crystal	case	theory	remark	result
amorphous SiO$_{2}$ surface with an OH density of 4.1 nm⁻²	reaction O-[C4H12NSi]* + HfCl4 → O-HfCl3* + [C4H12NSi]Cl at a full inhibitor layer of bis(dimethylamino)dimethylsilane (bound by SiMe2(NMe2)2 + H* → SiC4H12N* + C2H7N; 2.1 per nm²), slab cell with a surface area of 1.45 nm²	optB88-vdW//r²SCAN+rVV10	not checked against measurements; from a constrained structure, not a true saddle; one patch of a glass that a learned potential made; the slab has a lower form	transition-state energy relative to the separated reactants 0.29 eV; surface reaction barrier starting from the adsorbed state 1.28 eV
bare Ru(0001)	reaction Ru(EtCp)2 → C14H17Ru* + H* (by C-H scission; Ru(EtCp)2 = bis(ethylcyclopentadienyl)ruthenium) at a full inhibitor layer of benzaldehyde (bound by benzaldehyde → C7H5O* + ½ H2; 2.5 per nm²), less one molecule per cell,, 1.57 nm² cell	r²SCAN+rVV10	not checked against measurements	transition-state energy relative to the separated reactants -0.58 eV; surface reaction barrier starting from the adsorbed state 0.65 eV; change in transition-state energy due to the inhibitor (inhibited − uninhibited, most favorable site on each) 1.71 eV; reaction energy from the separated reactants to the adsorbed products -1.14 eV
clean (110) facet of W	reaction Mo(NtBu)2(NMe2)2 → Mo(NtBu)(NMe2)2* + NtBu* (Mo(NtBu)2(NMe2)2 = bis(tert-butylimido)bis(dimethylamido)molybdenum) at a full inhibitor layer of aniline (bound by aniline → C6H6N* + ½ H2; 2.0 per nm²), slab cell with a surface area of 1.48 nm²	r²SCAN+rVV10	not checked against measurements; an unconfirmed saddle	transition-state energy relative to the separated reactants 1.30 eV; surface reaction barrier starting from the adsorbed state 2.45 eV; change in transition-state energy due to the inhibitor (inhibited − uninhibited, most favorable site on each) 6.48 eV
amorphous Si$_{3}$N$_{4}$ with 4.3 NH$_{2}$ and 4.3 NH per 100 Å² of surface	reaction [C2H3O2]* + Ru(tmm)(CO)3 → [C2H3O2]Ru(tmm)(CO)2* + CO (Ru(tmm)(CO)3 = tricarbonyl(trimethylenemethane)ruthenium) at a full inhibitor layer of acetic acid (bound by AcOH + NH2* → C2H3O2* + NH3; 4.3 per nm²), less one molecule per cell,, slab cell with a surface area of 1.16 nm²	ωB97M-V//r²SCAN+rVV10	not checked against measurements; an unconfirmed saddle; its edge-sharing tetrahedra may be unusually reactive; one patch of a glass that a learned potential made; the slab has a lower form	transition-state energy relative to the separated reactants 0.88 eV; surface reaction barrier starting from the adsorbed state 1.61 eV